First-principles data

r²SCAN predicts that NiCo₆Ti₅ (space group Immm) has an elastic constant C11 of 285 GPa, an elastic constant C12 of 118 GPa, an elastic constant C13 of 79.2 GPa, an elastic constant C22 of 265 GPa, an elastic constant C23 of 119 GPa and an elastic constant C33 of 273 GPa.
r2SCAN+rVV10 predicts that Y₄SbTe₃ (space group Cmmm) has an elastic constant C11 of 108 GPa, an elastic constant C12 of 15.9 GPa, an elastic constant C13 of 74.9 GPa, an elastic constant C22 of 164 GPa, an elastic constant C23 of 17.2 GPa and an elastic constant C33 of 109 GPa.